DFT results

Formula & Symmetry & Case & Theory & Remark & Result \\
\hline
SrAg6F8 & R-3 & -1.5% uniaxial strain along [1-100] & PBEsol & - & strain energy 0.149 meV/atom; uniaxial stress σ (positive in tension) -0.211 GPa \\
HfIr7 & Fm-3m & - & OFR2 & - & ΔEf -0.40 eV per atom \\
HfPt3S6Se2 & P3m1 & - & r2SCAN+D3(BJ) & - & density 7.603 g/cm³; mean nearest-neighbour distance 2.450 Å; cell length a 3.607 Å; unit cell dimension c 21.59 Å; avg. NN distance at the Hf site (6 neighbors) 2.535 Å \\
Fr2CsK3I6 & C2/m & - & r2SCAN+D4+SOC & doubtful: it includes the strain energy of another functional's geometry & ΔEf -1.86 eV per atom \\
S3Te4Zn7 & Imm2 & sheared by +3% between the [001] and [100] axes & r2SCAN & without LO-TO splitting & maximum zone-center phonon frequency (no LO-TO splitting) 323 1/cm \\
NaO4PPt & I4/mcm & - & MACE-MPA-0+D3(BJ) (machine-learned potential) & - & VRH shear modulus G 21.19 GPa; isotropic Young's modulus in the Voigt–Reuss–Hill (VRH) scheme 54.52 GPa; C11 60.39 GPa; C12 21.21 GPa; C13 21.02 GPa; C33 172.0 GPa \\
Sr2La4Pd3Pt3 & I4/mmm & - & HSE06 & - & DOS within ~0.4 eV of EF 0.474 states/eV per atom \\
GeSi5 & I-4m2 & uniaxial strain ε = -0.8% along [001] & HSE06 & - & theoretical band-gap energy 1.02 eV \\
AsInO2 & R-3m & - & HSE06 & - & theoretical band-gap energy 0.00 eV \\
Al2Hf6Pt & P-62m & -3% equibiaxial strain in (11-20) & r2SCAN+SOC & - & mean atomic volume 19.4 Å^3/atom \\
BaBrSe & Immm & - & optPBE-vdW & without LO-TO splitting & maximum zone-center phonon frequency (no LO-TO splitting) 254 1/cm \\
CdCl6RhTl & P312 & - & SCAN+rVV10 & - & ΔEf -1.11 eV per atom \\
CsI5MgRb2 & Immm & - & PBEsol & - & bulk modulus B 13 GPa \\
LiAuP2 & C2/m & - & PBEsol & - & VRH shear modulus G 26.97 GPa; isotropic Young's modulus in the Voigt–Reuss–Hill (VRH) scheme 67.68 GPa; VRH Poisson's ratio 0.254; polycrystalline P-wave velocity 3.692 km s⁻¹; transverse sound velocity vt of the polycrystalline aggregate 2.119 km s⁻¹; ΘD (elastic) 265.6 K \\
A15 Nb3Si & Pm-3n & - & SevenNet-0 (machine-learned potential) & without LO-TO splitting & maximum zone-center phonon frequency (no LO-TO splitting) 238 1/cm \\
Al2Ga3N4P & R3m & - & PET-OMAD-S (machine-learned potential) & without LO-TO splitting & maximum zone-center phonon frequency (no LO-TO splitting) 739 1/cm \\
Sn4SSe3 & R-3m & -1.2% uniaxial strain along [1-100] & PET-OMAD-S (machine-learned potential) & - & strain energy 0.360 meV/atom; uniaxial stress σ (positive in tension) -0.391 GPa \\
BaBi2OSr3 & Immm & - & PBEsol+D3 & doubtful: the cell and its end members may not have kept one structure & ΔE_mix vs. I4/mmm Ba4Bi2O and I4/mmm Sr4Bi2O 54.80 meV/atom \\
AlAs2In3Sb2 & Cmm2 & uniaxial strain ε = +1% along [010] & r2SCAN & - & theoretical direct band gap 0.235 eV \\
GaB2NP2 & P3m1 & - & TASK & - & average electron effective mass 0.23 m0 \\
HNaSe & P21/m & - & r2SCAN+D3(BJ) & - & mean atomic volume 18.6 Å^3/atom \\
Al3MnOs2 & Cmmm & - & HISS & - & DOS within ~0.4 eV of EF 0.194 states/eV per atom; max. atomic spin moment ms 4.080 μ_B \\
AlCu5 & Cmmm & - & MACE-MPA-0 (machine-learned potential) & - & ΔEf -0.13 eV per atom \\
I6Li2Te & P-31m & - & r2SCAN+rVV10 & - & mean atomic volume 35.0 Å^3/atom \\
Fe3PbSn2 & P6/mmm & - & HSE06 & not the ground state; doubtful & mean atomic volume 19.9 Å^3/atom \\
Br6CsV & C2/m & - & PET-OMat-S (machine-learned potential) & - & softest optical mode frequency at q = 0 (negative if unstable) 26.75 1/cm \\
OsPdBi & F-43m & - & RPA@r2SCAN & - & ΔEf 0.79 eV per atom \\
In2La2SSe5 & Cm & - & rVV10 & - & bulk modulus B 38 GPa \\
YScPdAg & Amm2 & - & PBEsol & - & DOS within ~0.2 eV of EF 0.679 states/eV per atom; Fermi velocity averaged over the Fermi surface 3.720 10⁵ m/s; VRH shear modulus G 25.17 GPa; isotropic Young's modulus in the Voigt–Reuss–Hill (VRH) scheme 68.84 GPa; directionally averaged bare plasma frequency 3.622 eV; ρ0λ averaged over transport directions 16.24 10⁻¹⁶ Ω m² \\
AlCuPt & Ama2 & - & GAM & doubtful: it relaxed to a cell whose proportions differ from the given one's by over 8% & ΔEf -0.51 eV per atom \\
AlB2Ru2 & P4/mbm & - & r2SCAN & - & ΔEf -0.36 eV per atom \\
SrAuSi & P63/mmc & - & PBEsol & without LO-TO splitting & maximum zone-center phonon frequency (no LO-TO splitting) 300 1/cm \\